| Crystal | Symmetry | Method | Formation enthalpy [eV per atom] |
|---|---|---|---|
| Pb2SnTiO6 (lead tin titanium oxide) | Amm2 | SevenNet-l3i5 (machine-learned potential) | -1.8 |